Simulation summary

When the reaction O-H* + Hf(MeCp)2Me2 → O-Hf(MeCp)2Me* + CH4 (Hf(MeCp)2Me2 = dimethylbis(methylcyclopentadienyl)hafnium) at a full inhibitor layer of acetylacetone (enol) (bound by Hacac + OH* → C5H7O2* + H2O; 3.3 per nm²), less one molecule per cell, on non-crystalline HfO2 with 6.7 surface OH groups per square nanometer (surface cell area 1.19 nm², p = 10 Pa) is calculated with transition-state theory on HSE06-D3(BJ)//r²SCAN+rVV10 (remark: not checked against measurements; a surface atom is drawn up, over an unknown barrier; an unconfirmed saddle; one patch of a glass that a learned potential made; with estimated vibrations), the log10 of the net rate per site in s⁻¹, ignoring competing reactions (150 °C) is -16.6, the log10 of the net rate per site in s⁻¹, ignoring competing reactions (250 °C) is -14.0 and the log10 of the net rate per site in s⁻¹, ignoring competing reactions (350 °C) is -12.3.

When the reaction HfCl4 → HfCl3* + Cl* (opening one of the surface's Si-O bonds) on SiO2(101) (α-cristobalite, OCH3 coverage 4.9 nm⁻²) (surface cell area 1.63 nm², p = 10 Pa) is calculated with transition-state theory on rev-vdW-DF2//r²SCAN+rVV10 (remark: this method missed its lab check on sticking probabilities; a higher saddle may lie on the way; the product can fall back, so it assumes a further step that takes 1 s; with estimated vibrations), the log10 of the net rate per site in s⁻¹, ignoring competing reactions (150 °C) is -24.3, the log10 of the net rate per site in s⁻¹, ignoring competing reactions (250 °C) is -22.5, the log10 of the net rate per site in s⁻¹, ignoring competing reactions (350 °C) is -21.3 and the log10 of the net rate per site in s⁻¹, ignoring competing reactions (450 °C) is -20.4.

We ran transition-state theory on rev-vdW-DF2//r²SCAN+rVV10 on the reaction [C2H5S2]* + MoCl5 → Cl* + [C2H5S2]MoCl4* at a full inhibitor layer of 1,2-ethanedithiol (bound by ethanedithiol → C2H5S2* + ½ H2; 3.4 per nm²), less one molecule per cell, on bare TiN(100) slab (surface cell area 1.78 nm², p = 10 Pa) (remark: not checked against measurements; from a constrained structure, not a true saddle; in the adsorbed product the ligand only bridges to the surface; no saddle was found; other bonds change too; the product can fall back, so it assumes a further step that takes 1 s; the reference layer relaxed to a lower form; with estimated vibrations) and found that its log10 of the net rate per site in s⁻¹, ignoring competing reactions (250 °C) is 1.4, its log10 of the net rate per site in s⁻¹, ignoring competing reactions (400 °C) is 1.1 and its log10 of the net rate per site in s⁻¹, ignoring competing reactions (550 °C) is 0.9.

We ran transition-state theory on optB88-vdW//r²SCAN+rVV10 on the reaction MoCl5 → MoCl4* + Cl* at a full inhibitor layer of pinacolborane (bound by HBpin → BC6H12O2* + ½ H2; 2.7 per nm²) on clean W(110) (surface cell area 1.48 nm², p = 10 Pa) (remark: not checked against measurements; each molecule is taken to wait as the bound ion; from a constrained structure, not a true saddle; the adsorbed precursor is ionized, so this holds only at about one per cell; the inhibitors move aside, over an unknown barrier; the rate leaves out the wait in a deeper state, so may be far too fast; the top may be a constrained point on the way into the layer; with estimated vibrations) and found that its log10 of the net rate per site in s⁻¹, ignoring competing reactions (250 °C) is -0.9, its log10 of the net rate per site in s⁻¹, ignoring competing reactions (400 °C) is 2.0 and its log10 of the net rate per site in s⁻¹, ignoring competing reactions (550 °C) is 2.8.

We ran transition-state theory on rev-vdW-DF2//r²SCAN+rVV10 on the reaction HfCp(NMe2)3 → C11H22HfN3* + H* (by C-H scission; HfCp(NMe2)3 = (cyclopentadienyl)tris(dimethylamido)hafnium) at a full inhibitor layer of (dimethylamino)dimethyl(octyl)silane (bound by SiMe2(nOct)(NMe2) → SiC12H28N* + ½ H2; 1.3 per nm²), less one molecule per cell, on clean Cu(111) (surface cell area 1.48 nm², p = 10 Pa) (remark: not checked against measurements; assumes that the H is carried off; with estimated vibrations) and found that its log10 of the net rate per site in s⁻¹, ignoring competing reactions (150 °C) is 4.0, its log10 of the net rate per site in s⁻¹, ignoring competing reactions (250 °C) is 3.1 and its log10 of the net rate per site in s⁻¹, ignoring competing reactions (350 °C) is 2.2.

We ran transition-state theory on optB88-vdW//r²SCAN+rVV10 on the reaction [C4H9S]* + HfCp2Me2 → Me* + [C4H9S]Hf(C5H5)2Me (HfCp2Me2 = bis(cyclopentadienyl)dimethylhafnium) at a full inhibitor layer of butanethiol (bound by BuSH → C4H9S* + ½ H2; 5.7 per nm²) on clean Ru(0001) (surface cell area 1.57 nm², p = 10 Pa) (remark: not checked against measurements; an inhibitor lifts off the surface, over an unknown barrier; from a constrained structure, not a true saddle; the final products' energy is unknown; with estimated vibrations) and found that its log10 of the net rate per site in s⁻¹, ignoring competing reactions (150 °C) is -74.7, its log10 of the net rate per site in s⁻¹, ignoring competing reactions (250 °C) is -61.1 and its log10 of the net rate per site in s⁻¹, ignoring competing reactions (350 °C) is -51.8.